When gaseous Se(SiH3)2 (name: bis(silyl)selenium) is calculated with ωB97X-D3(BJ), the centre-to-ligand Se–Si distance is 2.265 Å and the Si–Se–Si angle is 92 degrees.
When gaseous Se(SiMe3) (name: (trimethylsilyl)selenium) is calculated with ωB97X-D3(BJ), the Se–Si distance is 2.281 Å.